Compound  Space group  System  Theory  Remark  Result
Cu4As(110) surface  I4/m, No. 87  12.3-Å-thick slab  DFT-PBEsol  -  density of states N(E) averaged over approximately E_F ± 0.2 eV 0.267 states/eV per atom
Ga2AlP2Sb  Imm2  (100) surface, 8.0 Å film  DFT-HSE06  -  electron affinity χ 3.9 eV
Zn2Cd3MgTe5Se  Cm, No. 8  -  WC  doubtful: it includes the strain energy of another functional's geometry  E_mix (ref. MgCd3Zn2Se6 and MgCd3Zn2Te6, both Cm) 19.11 meV atom⁻¹
Ta2CuAl5  P4/mmm  neutral Cu vacancy, 32-atom cell  DFT-r2SCAN  -  avg. 1NN radial relaxation around the defect (+ outward, − inward) -0.005 Å; max. displacement of host atoms 0.024 Å
IrRuBaGe2(100) surface  I-4m2, No. 119  4.3-Å-thick slab  HISS  doubtful  density of states N(E) averaged over approximately E_F ± 0.2 eV 0.591 states/eV per atom
CoTeBr  C2/m, No. 12  two-dimensional structure, layer count 3  rVV10  -  theoretical minimum direct band gap 0.488 eV
AlGa2In2As5(100) surface  I-4m2, No. 119  6.2-Å-thick slab  HSE12s+SOC  -  theoretical bandgap 0.7 eV
In2Mg6N  P4/mmm, No. 123  neutral vacant nitrogen site (Va_N), 36-atom supercell, referenced to the pure elements  DFT-r2SCAN  -  E_form 1.9 eV
B2 NiAl  Pm-3m  Bi substituting for Ni, 1 in 16  DFT (LDA)  -  density of states N(E) averaged over approximately E_F ± 0.4 eV 0.360 states/eV per atom
Cr2TeO6(001) surface  P42/mnm, No. 136  13.7-Å-thick slab  DFT-PBEsol  -  net magnetization 0.4 Bohr magnetons per atom
BiSrSe2F  -  silicon replacing bismuth (Si_Bi) in a sheet, 1 of 4 replaced  DFT (LDA)  -  theoretical energy separation between the highest filled and lowest empty states 0.000 eV
BaCaCdAs2  Cmc21  (010) surface, 8.8 Å film  DFT-PBEsol  -  E_vac − E_VBM 2.5 eV
Ga3Ru2La  P6/mmm, No. 191  neutral vacant lanthanum site (Va_La), 36-site supercell  DFT-r2SCAN  -  avg. 1NN radial relaxation around the defect (+ outward, − inward) 0.002 Å; max. displacement of host atoms 0.102 Å
Ru2Mo3Nb4  P-3m1, No. 164  -  rVV10  -  density of states N(E) averaged over approximately E_F ± 0.2 eV 0.670 states/eV per atom
Ga2Ru3Mg3B  P31m, No. 157  lead replacing magnesium (Pb_Mg), 1 of 9 replaced  DFT-HSE06  -  density of states N(E) averaged over approximately E_F ± 0.4 eV 0.206 states/eV per atom
Cu6ScSi2  P4/mmm, No. 123  neutral vacant silicon site (Va_Si), 36-atom supercell, referenced to the pure elements  DFT-HSE06  doubtful: it includes the strain energy of another functional's geometry  E_form 1.3 eV
In3SeF7  -  sheet  WC  doubtful  electron affinity χ 4.5 eV
Zn3Cu2Au4  -  (001) slab, thickness ≈ 12 Å, indices referred to the ordered cell  DFT-PBEsol  -  lattice constant a 3.776 Å; b lattice parameter 11.86 Å; average distance from each atom to its closest neighbor 2.632 Å; thickness excluding van der Waals radii 9.571 Å
La2Cu3Ga6  P-62m  (10-10) surface, 13.1 Å film  HISS  -  density of states N(E) averaged over approximately E_F ± 0.2 eV 0.426 states/eV per atom
Sb2CrS6  P-1  P substituting for S (next to 1 Cr and 2 Sb), 1 in 24  rVV10  -  density of states N(E) averaged over approximately E_F ± 0.4 eV 0.329 states/eV per atom; net μ_spin per cell 9.329 Bohr magnetons; maximum spin magnetic moment on a single atom 2.513 Bohr magnetons
Ca2ZrO4  Pbam  (100) surface, 11.4 Å film  DFT-PBEsol  -  electron affinity χ 2.9 eV
RhV  P2/m, No. 10  -  PET-OMat-S (machine-learned potential)  -  G_H 90.04 GPa; E_VRH 237.5 GPa; Poisson's ratio ν_H in the Hill approximation 0.319; v_L (polycrystal) 6.023 km/s; polycrystalline transverse sound velocity 3.106 km/s; Debye characteristic temperature from elastic data 432.9 K
Co4Mn(110) surface  I4/m, No. 87  11.6-Å-thick slab  DFT-PBEsol  doubtful  density of states N(E) averaged over approximately E_F ± 0.2 eV 1.445 states/eV per atom; spin polarisation in the vicinity of the Fermi level -25.80 %; maximum spin magnetic moment on a single atom 2.289 Bohr magnetons
Pb2GeSe4  Ama2  -  DFT-PBEsol  -  E_form -0.4 eV atom⁻¹